First-principles data

crystal; space group; functional; result
monoclinic VLiOF4; P2_1/c, monoclinic; r2SCAN shifted to the HSE06 gap; "direct-transition absorption onset at α = 1 × 10⁴ cm⁻¹ 5.39 eV; computed optical absorption onset relative to E_g 0.07 eV; direct-transition absorption onset at α = 10 × 10⁴ cm⁻¹ 5.72 eV; optical absorption coefficient for vertical transitions at a wavelength of 589 nm 0.00 per μm; limiting efficiency of a 0.5-micrometre-thick solar cell based on the direct absorption spectrum 0.0 %"
rhombohedral Cu4GeP10; R3m, rhombohedral; DFT (r2SCAN); "zz component of the Ge electric-field-gradient tensor in its principal axis system -6.05 ×10²¹ V/m²; germanium electric field gradient (EFG) asymmetry parameter 0.00; modulus of the germanium nuclear quadrupole coupling e²Qq/h 28.7 MHz; highest zero-field quadrupole resonance frequency of the Ge nuclei 4.78 MHz"